Ga2S2Te in I4_1md, neutral gallium on the tellurium site, 30-atom cell, μi = μi(pure element)
functional: DFT-PBE
remark: doubtful: it includes the strain energy of another functional's geometry
energy of formation: 1.97 eV

InGaAlP3 in Imm2, neutral phosphorus monovacancy (next to 2 Al and 2 Ga), 30-atom cell, μi = μi(pure element)
functional: PET-OMat-S+D3(BJ) (machine-learned potential)
energy of formation: 3.62 eV

WMoS2Se2 in P-6m2, neutral selenium self-interstitial, 24-atom cell, μi = μi(pure element)
functional: DFT (LDA)
energy of formation: 4.17 eV

GaBSb2 in P-4m2, neutral boron self-interstitial, 32-atom cell, μi = μi(pure element)
functional: DFT-PBEsol
energy of formation: 2.17 eV

Zn2SSe in P3m1, neutral sulfur monovacancy (site 1 of 3), 36-atom cell, μi = μi(pure element)
functional: DFT-PBE
energy of formation: 3.50 eV

LiPt in P-6m2, neutral platinum monovacancy, 36-atom simulation cell, Pt-rich chemical potentials
functional: DFT-PBE
energy of formation: 2.29 eV

MgZn2O3 in Imm2, neutral zinc on the magnesium site, biaxial ε∥ = +1% in (100) ({110} in cubic indices), 30 atoms/cell, μi from the pure elements
functional: BLYP
energy of formation: 2.48 eV

LiMg in Amm2, neutral hydrogen at an interstitial site, (10-10) biaxial strain ε = -1.5%, 32-atom cell, Li-rich limit
functional: DFT-PBE
energy of formation: -0.33 eV

ZrCoBi in F-43m, neutral Bi vacancy, 24-atom cell, from the pure elements
functional: DFT-PBEsol
energy of formation: 5.00 eV

HfTi2NbN4 in P-1, neutral nitrogen monovacancy (next to 2 Hf, 1 Nb and 3 Ti), 32-atom cell, μi = μi(pure element)
functional: PET-OMAD-S (machine-learned potential)
energy of formation: 2.76 eV

SiO2 in Cm, neutral oxygen monovacancy (site 8 of 14), 36-atom simulation cell, O-rich chemical potentials
functional: DFT-PBE
remark: doubtful
energy of formation: 5.10 eV

In2AlP3 in P3m1, neutral phosphorus monovacancy (next to 4 In), 24-atom cell, μi = μi(pure element)
functional: SevenNet-l3i5 (machine-learned potential)
energy of formation: 2.02 eV